Computed values

The Se_O defect in monoclinic ZrO2 in P2_1/c, No. 14 (charge +3, spin 1/2, on the O site with 3 Zr at a mean 2.09 Å, about C1 symmetry, nucleus: Zr with 6 O at 2.03 to 2.33 Å and 1 Se at 2.98 Å, 2.98 Å from the atom with the most spin) was studied in PBEsol on HSE06 geometries (remark: this charge is never the stable one; the isotropic part lacks core polarization), where its ⁹¹Zr anisotropic hyperfine coupling constant b (A∥ = a + 2b) equals -5.64 MHz.